tetragonal SrRh2SiGe (I4mm, no. 107), As_Ge defect, 1 out of 5 | r2SCAN | density of states within about 0.4 eV of the Fermi level 0.339 states/eV per atom
δ-AuSn (P63/mmc) | SCAN | density of states within about 0.4 eV of the Fermi level 0.322 states/eV per atom
monoclinic VSnPt2Se8 (P2/m, no. 10), Bi_Sn defect, 1 out of 4 | rVV10 (remark: doubtful: the cells may differ in a second way, such as a distortion that only some of them made, so their differences needn't come from the stated change) | density of states within about 0.4 eV of the Fermi level 0.399 states/eV per atom | spin polarisation near the Fermi level 37.34 % | net spin moment of the cell 4.537 μB | largest spin moment on one atom 1.269 μB
tetragonal V2MoFe (P4/mmm, no. 123), neutral v_Mo defect, 32-atom supercell | HSE06 (remark: doubtful: the average over energy may be far from the value at the Fermi level itself, and can even change the other way) | density of states within about 0.4 eV of the Fermi level 0.378 states/eV per atom